rev-vdW-DF2 predicts that the reaction SiCl2CH3* → SiClCH3* + Cl* on Si-terminated NiSi2(111) (remark: not checked against measurements) has a reaction energy E_rxn, non-interacting separate adsorbates of 0.16 eV.

rev-vdW-DF2//r2SCAN+rVV10 gives the reaction [C4H9S]* + Mo(MeCp)(CO)2(NO) → [C4H9S]Mo(MeCp)(CO)(NO)* + CO (Mo(MeCp)(CO)2(NO) = dicarbonyl(methylcyclopentadienyl)(nitrosyl)molybdenum) at a full inhibitor layer of butanethiol (bound by BuSH → C4H9S* + ½ H2; 5.6 per nm²), less one molecule per cell, on bare TiN(100) surface (A = 1.78 nm² per cell) (remark: not checked against measurements; other bonds change too; the reference layer relaxed to a lower form) a final-state energy with products adsorbed, relative to reactants at infinite separation of 1.00 eV and an E(separated products) − E(separated reactants) of 1.13 eV.

ωB97M-V//r2SCAN+rVV10 gives the reaction Ru(dmbd)(CO)3 → Ru(dmbd)(CO)2* + CO (Ru(dmbd)(CO)3 = tricarbonyl(2,3-dimethylbutadiene)ruthenium) at a full inhibitor layer of trimethoxy(propyl)silane (bound by Si(nPr)(OMe)3 + H* → SiC5H13O2* + CH4O; 2.8 per nm²), less one molecule per cell, on non-crystalline SiO2 with 4.1 surface OH groups per square nanometer (A = 1.45 nm² per cell) (remark: not checked against measurements; a spectator ligand has slipped on or left its metal; one patch of a glass that a learned potential made; the separated products may be too high; the slab has a lower form) an E(separated products) − E(separated reactants) of 1.72 eV.

rev-vdW-DF2 gives SiC* ⟶ C* + Si* on Al3Ti(110) with Al termination (remark: not checked against measurements) a reaction energy E_rxn, non-interacting separate adsorbates of 0.67 eV.

rev-vdW-DF2 gives N2* → 2 N* on NH-precovered Rh(111) (4.0 NH/nm²) (in-plane cell area 1.01 nm²) (remark: not checked against measurements) a reaction energy E_rxn, non-interacting separate adsorbates of -0.18 eV.

rev-vdW-DF2 gives the fragmentation of surface-bound MoO2(HBr)(NH2) into surface-bound MoO2(NH2) and HBr on the (001) face of beta-Mo2N terminated by molybdenum and nitrogen (remark: this method puts whole depositions too far uphill) a reaction energy E_rxn, non-interacting separate adsorbates of -0.08 eV.

optB88-vdW//rev-vdW-DF2 predicts that the reaction cyclo[C(CH2CH3)CH2CHCHCHCH]* → PhEt* + H* on Mo(111) (PhEt: ethylbenzene) (remark: not checked against measurements) has a reaction energy E_rxn, non-interacting separate adsorbates of -0.45 eV.

rev-vdW-DF2//r2SCAN+rVV10 predicts that the reaction Mo(CO)6 → Mo(CO)5* + CO at a full inhibitor layer of (dimethylamino)dimethyl(octyl)silane (bound by SiMe2(nOct)(NMe2) + H* → SiC10H23* + C2H7N; 2.7 per nm²), less one molecule per cell, on non-crystalline Al2O3 with 7.2 surface OH groups per square nanometer (A = 1.11 nm² per cell) (remark: not checked against measurements; one patch of a glass that a learned potential made; the separated products may be too high; the slab has a lower form) has an E(separated products) − E(separated reactants) of 1.13 eV.